Computed values

[GAM] M'-LuTaO4 (space group #13), substitutional yttrium on the lutetium site, 1/4 substitution (remark: doubtful: it includes the strain energy of another functional's geometry): substitution energy = -0.3 eV
[r2SCAN meta-GGA] NbCo2 (space group #227), substitutional indium on the niobium site, 1/8 substitution (remark: doubtful: the cells may be in different spin or electronic states, so their differences needn't come from the stated change): substitution energy = -2.0 eV
[DFT-LDA] Mn3Co (space group P63/mmc), Mo substituting for Mn, 1 in 18 (remark: doubtful: it includes the strain energy of another functional's geometry): substitution energy = 0.8 eV
[HSE06 hybrid DFT] In3Al3PAs5 (space group #1), substitutional tin on the phosphorus site, 1/4 substitution (remark: doubtful: it includes the strain energy of another functional's geometry): substitution energy = 2.4 eV
[DFT (PBEsol)] Hf3ZrO8 (space group Pm), F substituting for O (site 2 of 8), 1 in 16: substitution energy = 1.1 eV
[DFT (PBEsol)] V2GaC MAX phase, substitutional gold on the gallium site, 1/8 substitution: substitution energy = 0.5 eV
[DFT-LDA] Mg6CdZnO8 (space group Cmmm), Ca substituting for Mg (site 2 of 2), 1 in 12 (remark: doubtful: it includes the strain energy of another functional's geometry): substitution energy = -0.2 eV
[DFT (PBEsol)] SrRu2SiP (space group #107), substitutional manganese on the ruthenium site, 1/10 substitution: substitution energy = 0.9 eV
[DFT-LDA] Cu2ZnSnSe4 (space group I-42m), C substituting for Se, 1 in 16 (remark: doubtful: it includes the strain energy of another functional's geometry): substitution energy = 3.9 eV
[DFT (PBEsol)] ordered PbS0.875Se0.125 (space group #65), substitutional chlorine on the sulfur site (site 2 of 3), 1/14 substitution (remark: doubtful): substitution energy = -0.3 eV
[HSE06 hybrid DFT] brownmillerite Ca2Al2O5, substitutional palladium on the aluminum site (4-fold site), 1/8 substitution (remark: doubtful: it includes the strain energy of another functional's geometry): substitution energy = 8.9 eV
[r2SCAN meta-GGA] RuIrCu2Al8 (space group #89), substitutional silver on the copper site (next to 8 Al and 2 Ru), 1/8 substitution: substitution energy = 1.1 eV
[r2SCAN meta-GGA] TaTi3Si2Ge2 (space group #25), substitutional niobium on the tantalum site, 1/4 substitution: substitution energy = -0.3 eV
[optPBE-vdW] Ti3Ni2Si4 (space group C2/m), Fe substituting for Ni, 1 in 8 (remark: doubtful: it includes the strain energy of another functional's geometry): substitution energy = 0.3 eV
[optB86b-vdW] MnCo4Ge6 (space group #121), substitutional tin on the germanium site (4-fold site), 1/18 substitution (remark: doubtful: it includes the strain energy of another functional's geometry): substitution energy = 0.6 eV
[HSE06 hybrid DFT] Ti2Ni-type Hf2Pt, substitutional titanium on the hafnium site (14-fold site), 1/16 substitution (remark: doubtful: it includes the strain energy of another functional's geometry): substitution energy = 0.3 eV